Simulation summary

Compound	Symmetry	System	Method	Remark	Surface energy [J/m2]	experiment
(110)-oriented delta-TiH2 surface	-	d_slab = 9.3 Å	r²SCAN	doubtful: it includes the strain energy of another functional's geometry	1.77	-
ScTaC2	R-3m	(11-20) surface, 6.3 Å film	PET-MAD-S 1.6 (machine-learned potential)	-	3.15	-
(111)-oriented Co surface	Fm-3m, #225	d_slab = 18.3 Å	RPBE	-	1.88	Co (Fm-3m): mean surface energy 1.95 J/m² (solid at melting point)
(11-20)-oriented Ca4Sb2Se surface	P-6m2, #187	d_slab = 9.9 Å	GGA-PBE	doubtful: it includes the strain energy of another functional's geometry	0.50	-